DFT results

r2SCAN run on IrAl6Si2 (space group P-62m, No. 189) finished: reflectance (λ = 450 nm) = 67 %, reflectance (λ = 550 nm) = 63 %, reflectance (λ = 633 nm) = 59 %, reflectance (λ = 650 nm) = 58 %
r2SCAN run on Ti2NiPdAu2Al2 (space group P-4m2, No. 115) finished: reflectance (λ = 450 nm) = 48 %, reflectance (λ = 550 nm) = 42 %, reflectance (λ = 633 nm) = 41 %, reflectance (λ = 650 nm) = 41 %
r2SCAN run on Ca2PtSn (space group P2_1/m, No. 11) finished: reflectance (λ = 450 nm) = 32 %, reflectance (λ = 550 nm) = 44 %, reflectance (λ = 633 nm) = 54 %, reflectance (λ = 650 nm) = 56 %
r2SCAN run on Ti3Nb2Si4 (space group P2_1/c, No. 14) finished: reflectance (λ = 450 nm) = 45 %, reflectance (λ = 550 nm) = 49 %, reflectance (λ = 633 nm) = 54 %, reflectance (λ = 650 nm) = 55 %
r2SCAN run on Pd4Au3Ge (space group I4/mmm, No. 139) finished: reflectance (λ = 450 nm) = 52 %, reflectance (λ = 550 nm) = 58 %, reflectance (λ = 633 nm) = 61 %, reflectance (λ = 650 nm) = 62 %
r2SCAN run on TbS2 (space group P4/nmm) finished: reflectance (λ = 450 nm) = 13 %, reflectance (λ = 550 nm) = 40 %, reflectance (λ = 633 nm) = 59 %, reflectance (λ = 650 nm) = 61 %
r2SCAN run on Hf4In2BN (space group P-3m1, No. 164) finished: reflectance (λ = 450 nm) = 48 %, reflectance (λ = 550 nm) = 53 %, reflectance (λ = 633 nm) = 54 %, reflectance (λ = 650 nm) = 54 %
r2SCAN run on Ti3Ta3Pt2 (space group R32, No. 155) finished: reflectance (λ = 450 nm) = 62 %, reflectance (λ = 550 nm) = 70 %, reflectance (λ = 633 nm) = 66 %, reflectance (λ = 650 nm) = 67 %
r2SCAN run on Ru4RhPt (space group C2/m, No. 12) finished: reflectance (λ = 450 nm) = 78 %, reflectance (λ = 550 nm) = 78 %, reflectance (λ = 633 nm) = 78 %, reflectance (λ = 650 nm) = 78 %
r2SCAN+rVV10 run on Ba2IrZnN (space group P4/mmm, No. 123) finished: reflectance (λ = 450 nm) = 47 %, reflectance (λ = 550 nm) = 49 %, reflectance (λ = 633 nm) = 46 %, reflectance (λ = 650 nm) = 45 %
r2SCAN run on ordered CaSn0.5Ge0.5 (space group P2_1/m, No. 11) finished: reflectance (λ = 450 nm) = 44 %, reflectance (λ = 550 nm) = 47 %, reflectance (λ = 633 nm) = 41 %, reflectance (λ = 650 nm) = 39 %
r2SCAN run on Nb2Pd8Pt (space group C2/m, No. 12) finished: reflectance (λ = 450 nm) = 64 %, reflectance (λ = 550 nm) = 61 %, reflectance (λ = 633 nm) = 61 %, reflectance (λ = 650 nm) = 61 %
r2SCAN run on ordered In0.75Ga0.25 (space group P4/mmm, No. 123) finished: reflectance (λ = 450 nm) = 90 %, reflectance (λ = 550 nm) = 90 %, reflectance (λ = 633 nm) = 89 %, reflectance (λ = 650 nm) = 89 %
r2SCAN run on Ba2In2Sn2As (space group C2/m, No. 12) finished: reflectance (λ = 450 nm) = 54 %, reflectance (λ = 550 nm) = 52 %, reflectance (λ = 633 nm) = 51 %, reflectance (λ = 650 nm) = 52 %
r2SCAN run on BaLa2Zn3 (space group P4/mmm, No. 123) finished: reflectance (λ = 450 nm) = 61 %, reflectance (λ = 550 nm) = 63 %, reflectance (λ = 633 nm) = 59 %, reflectance (λ = 650 nm) = 59 %
r2SCAN run on Hf (space group P6_3/mmc, No. 194) finished: reflectance (λ = 450 nm) = 51 %, reflectance (λ = 550 nm) = 49 %, reflectance (λ = 633 nm) = 52 %, reflectance (λ = 650 nm) = 53 %